Computed values

Cs6Cr2O7 [P21/c], (10-2) surface, ending in CsO over Cs
functional: r2SCAN+U
remark: The ionisation energy lies outside the usual range, so it may be wrong
outer atoms move out from slab middle (O): -0.29 Å
outer atoms move out from slab middle (Cs): -0.02 Å

(001)-oriented tetragonal Ti6CN2 surface [P42/mnm], Ti2N termination above Ti2C
functional: r2SCAN meta-GGA
outer atoms move out from slab middle (N): -0.10 Å
outer atoms move out from slab middle (Ti): -0.12 Å